Simulation summary

According to r²SCAN, Al2TeS4 (space group I4/m) has a hole effective mass in the ab plane of 1.1 m_0 and a hole effective mass along the c axis of 1.2 m_0.